First-principles data

Zr5Ga2C3 (R-3m); GGA-PBEsol; formation energy from the elements: -0.84 eV per atom
Na7Sr8Mn8SnH48 (Cm); r²SCAN; formation energy from the elements: -0.33 eV per atom
CuMg2AlTe4 (I-42m); r²SCAN+rVV10; formation energy from the elements: -0.69 eV per atom
PrCuAs2 (P4/nmm); r²SCAN+rVV10; formation energy from the elements: -0.96 eV per atom